CsCaSb [P4/nmm] by PET-OMat-S+D3(BJ) (machine-learned potential) -> elastic constant C44 5.73 GPa, Poisson's ratio (Hill average) 0.289, longitudinal speed of sound in a polycrystal 2.820 km/s, transverse speed of sound in a polycrystal 1.537 km/s, elastic Debye temperature 147.0 K
Pd5LaP [P4/mmm] by PET-OMat-S (machine-learned potential) -> elastic constant C44 27.27 GPa, Poisson's ratio (Hill average) 0.367, longitudinal speed of sound in a polycrystal 4.187 km/s, transverse speed of sound in a polycrystal 1.921 km/s, elastic Debye temperature 248.2 K
LaYPtPd [F-43m] by PBEsol -> elastic constant C44 20.31 GPa, Drude plasma energy (mean over directions) 5.497 eV, resistivity times mean free path, ρλ (mean over directions) 10.10 10⁻¹⁶ Ω m², Poisson's ratio (Hill average) 0.387, longitudinal speed of sound in a polycrystal 3.614 km/s, transverse speed of sound in a polycrystal 1.554 km/s
AlYAg [P63/mmc] by MACE-MPA-0 (machine-learned potential) -> elastic constant C44 36.34 GPa, Poisson's ratio (Hill average) 0.259, longitudinal speed of sound in a polycrystal 4.348 km/s, transverse speed of sound in a polycrystal 2.481 km/s, elastic Debye temperature 293.7 K
Cu2NaKSe2 [P-3m1] by PBEsol -> elastic constant C44 16.00 GPa, Poisson's ratio (Hill average) 0.257, longitudinal speed of sound in a polycrystal 4.097 km/s, transverse speed of sound in a polycrystal 2.343 km/s, elastic Debye temperature 278.5 K
ZnBa2F6 [P-3m1] by SevenNet-0+D3(BJ) (machine-learned potential) -> elastic constant C44 35.71 GPa, Poisson's ratio (Hill average) 0.318, longitudinal speed of sound in a polycrystal 4.496 km/s, transverse speed of sound in a polycrystal 2.323 km/s, elastic Debye temperature 314.1 K
SnAg2BeS4 [I-42m] by PET-OMAD-S (machine-learned potential) -> elastic constant C44 30.02 GPa, Poisson's ratio (Hill average) 0.349, longitudinal speed of sound in a polycrystal 4.497 km/s, transverse speed of sound in a polycrystal 2.163 km/s, elastic Debye temperature 264.6 K
Zn2PtCa [P4/mmm] by MACE-MPA-0 (machine-learned potential) -> elastic constant C44 22.49 GPa, Poisson's ratio (Hill average) 0.347, longitudinal speed of sound in a polycrystal 3.529 km/s, transverse speed of sound in a polycrystal 1.707 km/s, elastic Debye temperature 216.6 K
ZnCa4Se5 [I-4m2] by SevenNet-l3i5 (machine-learned potential) -> elastic constant C44 10.18 GPa, Poisson's ratio (Hill average) 0.402, longitudinal speed of sound in a polycrystal 3.915 km/s, transverse speed of sound in a polycrystal 1.585 km/s, elastic Debye temperature 166.6 K
AuNiCa2N [P4/mmm] by PBEsol -> elastic constant C44 38.11 GPa, Drude plasma energy (mean over directions) 3.151 eV, Drude plasma energy (in the basal plane) 2.561 eV, Drude plasma energy (along c) 4.083 eV, resistivity times mean free path, ρλ (mean over directions) 23.56 10⁻¹⁶ Ω m², resistivity times mean free path, ρλ (in the basal plane) 36.86 10⁻¹⁶ Ω m²
ScLiSSe [P3m1] by PET-OMat-S (machine-learned potential) -> elastic constant C44 3.46 GPa, Poisson's ratio (Hill average) 0.367
Al6ScY [P-6m2] by PET-OMat-S (machine-learned potential) -> elastic constant C44 59.12 GPa, Poisson's ratio (Hill average) 0.279, longitudinal speed of sound in a polycrystal 6.023 km/s, transverse speed of sound in a polycrystal 3.334 km/s, elastic Debye temperature 417.1 K